{"compound": "clean TiN(100)", "system": "surface Ti atom (bonded to 5 N and H, and to C of the adsorbate; 0.1 Å below the adsorbate-free surface's top heavy atom) beside intact adsorbed GaEt3, adsorption density 0.86 nm⁻²", "method": "r2SCAN+rVV10", "length of the shortest titanium–nitrogen bond [Å]": 2.04, "longest Ti–N bond length [Å]": 2.17, "length of the Ti–H bond [Å]": 2.20, "Ti(surface)-C(adsorbate) bond distance [Å]": 2.73}